First-principles data

Q: What does PBEsol give for SnSi3O8 (space group C2) (remark: doubtful)?
A: The hole mass (harmonic mean over directions) is 4.050 m_e.

Q: What does LDA give for a (11-20)-oriented surface of SbAs (space group R3m) (10.1 Å film)?
A: The electron affinity is 4.6 eV.

Task: estimate the PBE result for half-Heusler HfNiSi.
Answer: volume 16 Å³ per atom

Task: estimate the r2SCAN result for a (001)-oriented surface of Cu2NiSn (space group Cmcm) (4.3 Å film) (remark: doubtful: it includes the strain energy of another functional's geometry).
Answer: surface energy 1.2 J/m²

Q: What does r2SCAN+rVV10 give for a (0001)-oriented surface of α-quartz SiO2 (space group P3221) (9.1 Å film)?
A: The electron affinity is 4.4 eV.
As measured, SiO2 (phase not stated) has an electron affinity of 0.9 eV.

Task: estimate the LDA result for a sheet of CrSBr (space group Pmmn) (1 layer).
Answer: ionization energy 5.8 eV

Q: What does LDA give for SnGeTe2 (space group C2/m) (remark: doubtful: the gap is so narrow that the bands may be crossed or inverted)?
A: The calculated smallest direct gap is 0.138 eV.

Task: estimate the PBEsol result for a (100)-oriented surface of tetragonal Sr2MgWO6 (8.3 Å film).
Answer: electron affinity 3.6 eV